DFT results

r²SCAN+D3(BJ) predicts that MgZn3SeTe3 (Cm) (remark: doubtful: it includes the strain energy of another functional's geometry) has an E_form of -0.70 eV/atom.
PET-OMAD-S (machine-learned potential) gives Sr2Li4AsPH2 (Amm2, #38) an E_form of -0.78 eV/atom.
PBEsol gives K2NbCl6 (P-3m1) an E_form of -1.63 eV/atom. Measurements on K2NbCl6 (Fm-3m) find a formation enthalpy of -1594 kJ/mol.
PBEsol predicts that Al2MgGeN4 (I-42m, #121) has an E_form of -1.04 eV/atom.
WC predicts that Rb2BaCd2Se4 (C2/m) (remark: doubtful: it includes the strain energy of another functional's geometry) has an E_form of -1.13 eV/atom.
SevenNet-l3i5 (machine-learned potential) predicts that V3Ta3Si2Ge (P-6, #174) has an E_form of -0.51 eV/atom.
HSE06 predicts that Au2TaNbZr (Cmcm, #63) has an E_form of -0.28 eV/atom.
PBEsol predicts that SnAuAs (P3m1, #156) has an E_form of -0.06 eV/atom.
MACE-MPA-0 (machine-learned potential) predicts that Ir2Ti (Fd-3m, #227) has an E_form of -0.40 eV/atom.
MACE-MPA-0 (machine-learned potential) gives Nb2HfC3 (P-3m1, #164) an E_form of -0.73 eV/atom.
PBEsol predicts that Ta2Sr5Sb2O15 (P3m1, #156) has an E_form of -2.68 eV/atom.
LDA predicts that a sheet of CoSeBr (C2/m) (1 layer) (remark: doubtful: it includes the strain energy of another functional's geometry) has an E_form of -0.44 eV/atom.
PET-OMat-S (machine-learned potential) predicts that Mg3La4Sc (P4/mmm) has an E_form of -0.06 eV/atom.
PBEsol gives Co2ErGe2 (I4/mmm, #139) an E_form of -0.65 eV/atom.
PET-OMat-S (machine-learned potential) predicts that Si2CSn (P2/m) has an E_form of 0.41 eV/atom.
r2SCAN gives IrYLa2O7 (Ama2, #40) an E_form of -2.89 eV/atom.
HSE06 predicts that chalcopyrite BeGeAs2 has an E_form of -0.27 eV/atom.
HSE06 gives In3NP2 (Imm2, #44) (remark: doubtful: it includes the strain energy of another functional's geometry) an E_form of -0.10 eV/atom.
HSE06 predicts that In2Au2Mg3Ge2 (Cm, #8) has an E_form of -0.21 eV/atom.
PBEsol predicts that BaSrZrMnO6 (F-43m) (remark: not the ground state) has an E_form of -2.87 eV/atom.
PBEsol gives La2Y3 (R-3m) an E_form of 0.01 eV/atom.
r²SCAN+D3(BJ) gives Sn2BeMgAs4 (I-4, #82) an E_form of -0.30 eV/atom.
PET-OMAD-S (machine-learned potential) predicts that SrCa3Ag8 (C2) has an E_form of -0.26 eV/atom.
r²SCAN+SOC predicts that GaAu4Hf (Cmmm, #65) (remark: doubtful: it includes the strain energy of another functional's geometry) has an E_form of -0.39 eV/atom.
PBEsol gives Mg3ZnGe2Si2O12 (P1) an E_form of -2.42 eV/atom.
LDA predicts that Sn4AuPt2 (R-3m, #166) (remark: doubtful: it includes the strain energy of another functional's geometry) has an E_form of -0.46 eV/atom.
r²SCAN+D4 gives In2MgSeSTe2 (P1, #1) (remark: doubtful: it includes the strain energy of another functional's geometry) an E_form of -0.79 eV/atom.
PBEsol gives NbTa4TiGe3 (R3, #146) an E_form of 0.00 eV/atom.
LDA gives Si4AsN3O2 (P1, #1) an E_form of -1.53 eV/atom.
HSE06 predicts that LaPtPdGa2 (P4/nmm) (remark: doubtful: it includes the strain energy of another functional's geometry) has an E_form of -1.08 eV/atom.
PBEsol predicts that Y2SiS (I41/amd, #141) has an E_form of -1.50 eV/atom.
BEEF-vdW predicts that BaMgO2 (Pnma) (remark: doubtful: it includes the strain energy of another functional's geometry) has an E_form of -2.67 eV/atom.